Computed values

With r²SCAN, we obtain for Hf$_{5}$S$_{8}$ [C2/m, monoclinic] a 44 component of the elastic stiffness tensor in Voigt notation of 52.4 GPa, a 55 component of the elastic stiffness tensor in Voigt notation of 46.9 GPa, a 66 component of the elastic stiffness tensor in Voigt notation of 44.7 GPa, a 15 component of the elastic stiffness tensor in Voigt notation of 1.9 GPa, a 25 component of the elastic stiffness tensor in Voigt notation of -7.8 GPa and a 35 component of the elastic stiffness tensor in Voigt notation of 5.8 GPa.
Calculations on NiIn$_{2}$ [Fm$\bar{3}$m, cubic] with r²SCAN yield a nickel 3d occupation number per atom of 8.9, a centre of gravity of the occupied Ni 3d states with respect to the Fermi energy of -1.70 eV, an indium 5s occupation number per atom of 1.1, a centre of gravity of the occupied In 5s states with respect to the Fermi energy of -5.73 eV, an indium 5p occupation number per atom of 2.1 and a centre of gravity of the occupied In 5p states with respect to the Fermi energy of -3.34 eV.
Calculations on BaCu$_{2}$CdF$_{8}$ [I422, tetragonal] with r2SCAN shifted to the HSE06 gap yield a photon energy hν at the 1 per micron onset of direct absorption of 5.47 eV, a calculated E$_{onset}$ − E$_{g}$ of 0.05 eV, a photon energy hν at the 10 per micron onset of direct absorption of 5.54 eV, an α$_{dir}$(589 nm) of 0.00 per μm and a theoretical maximum power conversion efficiency of a 0.5 μm thick solar cell from direct absorption of 0.0 %.
With r²SCAN, we obtain for IrSn$_{3}$Ge [C2/m, monoclinic] an unscreened Drude plasma energy of 3.34 eV, a lowest bare plasma energy over all polarisations of 2.81 eV, a lowest-energy plasmon of 15.22 eV, an opaque-surface solar absorptance α$_{sol}$ of 40 %, a light transmittance τ$_{v}$ of a 10 nm layer of 14 % and a bandwidth of hyperbolic dispersion of 0.00 eV.
With r2SCAN+rVV10, we obtain for Cs$_{3}$PaPu$_{2}$S$_{6}$ [C2/m, monoclinic] a Pa atomic magnetic moment μ(Pa) of 1.00 μ_B and a Pu atomic magnetic moment μ(Pu) of 4.98 μ_B.
Calculations on YbAu$_{2}$In$_{4}$ [P2$_{1}$/m, monoclinic] with r²SCAN yield a ΔH$_{f}$ of -0.49 eV per atom.
Calculations on Li3NdEr2Se6 [C2/m] with r²SCAN yield an electron band mass of 0.45 m_0.
With r2SCAN+rVV10, we obtain for KYGe$_{2}$Br$_{8}$ [P$\bar{1}$, triclinic] an electron DOS mass m$_{de}$ of 3.5 m_0, a conduction band effective density of states N$_{c}$ at 300 K of 1.6e+20 per cm³, a ΔE to next CB of 0.06 eV, an effective mass (holes) of 1.6 m_0, a valence band DOS mass of 2.5 m_0 and a hole effective density of states (Nv) at 300 K of 9.8e+19 per cm³.
Calculations on KNa$_{2}$TiCl$_{6}$ [P1, triclinic] with r2SCAN+U+rVV10 yield an effective electron mass at 5° to the [11$\bar{1}$] direction of 15 m_0 and an effective electron mass at 11° to the [111] direction of 22 m_0.
Calculations on LaNiSn [Pnma, orthorhombic] with r²SCAN yield an average imaginary part of the interband relative permittivity (800–2500 nm) of 24.
With r2SCAN+rVV10, we obtain for W2MoS6 [P-6m2] a calculated direct band gap deformation potential ∂E$_{g}$,dir/∂ln V of -1.00 eV and a K of 36.4 GPa.
With r²SCAN, we obtain for CaCu$_{2}$SiSe$_{4}$ [I$\bar{4}$2m, tetragonal] a bandgap pressure coefficient α$_{P}$ of 79.9 meV/GPa, a calculated band-gap deformation potential dE_g/d ln V of -3.84 eV, a calculated direct band gap deformation potential ∂E$_{g}$,dir/∂ln V of -4.39 eV and a K of 48.0 GPa.
Calculations on K2InVF6 [P-1] with r2SCAN+U yield an electron DOS mass m$_{de}$ of 15 m_0, a conduction band effective density of states N$_{c}$ at 300 K of 1.4e+21 per cm³, a ΔE to next CB (same spin) of 1.32 eV, a separation between the spin-up and spin-down conduction band minima of 1.23 eV, an effective mass (holes) of 11 m_0 and a valence band DOS mass of 9.0 m_0.
Calculations on Ca$_{2}$AgAl$_{7}$ [P$\bar{4}$m2, tetragonal] with r²SCAN yield an unscreened Drude plasma energy of 4.18 eV, a lowest bare plasma energy over all polarisations of 1.64 eV, a lowest-energy plasmon of 13.26 eV, an opaque-surface solar absorptance α$_{sol}$ of 39 %, a light transmittance τ$_{v}$ of a 10 nm layer of 14 % and a bandwidth of hyperbolic dispersion of 0.19 eV.
With r2SCAN+rVV10, we obtain for Cs$_{2}$AgYI$_{6}$ [Fm$\bar{3}$m, cubic] a distance between the nearest silver and iodine atoms of 2.98 Å, a distance between the nearest yttrium and iodine atoms of 3.00 Å and a distance between the nearest cesium and iodine atoms of 4.23 Å.
With r²SCAN, we obtain for CaAtCl [C2/m, monoclinic] a r2SCAN-calculated gap in the absence of spin-orbit effects of 4.04 eV.